First-principles data

formula, symmetry, case, method, remark, orientationally averaged effective hole mass (harmonic average) [m0]
Sr2HfSnO6, No. 127, -, PBEsol, doubtful, 2.242
Ga2Al2SiO8, No. 8, "(001) biaxial strain, ε = +0.75%", mBJ, doubtful, 4.203